First-principles data

KAg₂TaSe₄ (space group Ama2); DD-r2SCANH with spin-orbit coupling; calculated energy gap: 3.00 eV
CaCeHg₂ (space group Fm-3m); r2SCAN meta-GGA; calculated energy gap: 0.00 eV
cubic perovskite rubidium lead triiodide; HSE06 hybrid DFT; calculated energy gap: 1.75 eV
L21 Pd₂ZrAl; r2SCAN meta-GGA; calculated energy gap: 0.00 eV; vs measured: band gap = 0 eV (Heusler, a metal, no gap)